Simulation summary

Compound & Space group & Case & Functional & Remark & Result \\
\hline
PdNb$_2$S$_3$Se$_3$ & #8 & - & PBE+D3(BJ) & - & shortest distance from Se to its first shell of neighbours 2.453 Å; longest distance from Se to its first shell of neighbours 2.738 Å \\
Pb$_4$SSe$_2$Te & #8 & - & DFT (PBEsol) & - & shortest distance from Se to its first shell of neighbours 3.045 Å; longest distance from Se to its first shell of neighbours 3.096 Å \\
TaNSe & #14 & - & DFT (r2SCAN) & - & shortest distance from Se to its first shell of neighbours 2.622 Å; longest distance from Se to its first shell of neighbours 3.524 Å \\
Cd$_3$SSe$_2$ & #8 & - & DFT (r2SCAN) & - & shortest distance from Se to its first shell of neighbours 2.637 Å; longest distance from Se to its first shell of neighbours 2.672 Å \\
CdZn$_2$SeTe$_2$ & #8 & - & DFT (r2SCAN) & - & shortest distance from Se to its first shell of neighbours 2.456 Å; longest distance from Se to its first shell of neighbours 2.662 Å \\
SnGe7SSe7 & Pm & - & rVV10 & - & shortest distance from Se to its first shell of neighbours 2.602 Å; longest distance from Se to its first shell of neighbours 2.835 Å \\
Ge7Se6Te & C2/m & at 4.5 GPa & DFT (r2SCAN) & doubtful & shortest distance from Se to its first shell of neighbours 2.725 Å; longest distance from Se to its first shell of neighbours 2.802 Å \\
SeS$_2$ & #5 & - & PBE+D3(BJ) & - & shortest distance from Se to its first shell of neighbours 2.273 Å; longest distance from Se to its first shell of neighbours 2.416 Å \\
CuGaSSe & Cc & - & DFT (PBE) & - & shortest distance from Se to its first shell of neighbours 2.452 Å; longest distance from Se to its first shell of neighbours 2.462 Å \\
OsSbSe & #14 & - & DFT (PBEsol) & - & shortest distance from Se to its first shell of neighbours 2.440 Å; longest distance from Se to its first shell of neighbours 2.731 Å \\
monoclinic InSe & - & - & PBE+D3(BJ) & - & shortest distance from Se to its first shell of neighbours 2.689 Å; longest distance from Se to its first shell of neighbours 2.724 Å \\
WMoSSe$_3$ & #8 & - & PBE+D3(BJ) & - & shortest distance from Se to its first shell of neighbours 2.524 Å; longest distance from Se to its first shell of neighbours 2.538 Å \\
Mn2SeTe & P2/m & - & DFT (r2SCAN) & - & shortest distance from Se to its first shell of neighbours 2.817 Å; longest distance from Se to its first shell of neighbours 2.824 Å \\
RbBSe$_3$ & #14 & - & DFT (r2SCAN) & - & shortest distance from Se to its first shell of neighbours 2.046 Å; longest distance from Se to its first shell of neighbours 2.088 Å \\
Ga6Se7 & P21/m & - & DFT (PBEsol) & doubtful & shortest distance from Se to its first shell of neighbours 2.478 Å \\
MoReS$_2$Se$_2$ & #8 & - & PBE+D3(BJ) & - & shortest distance from Se to its first shell of neighbours 2.524 Å; longest distance from Se to its first shell of neighbours 2.579 Å \\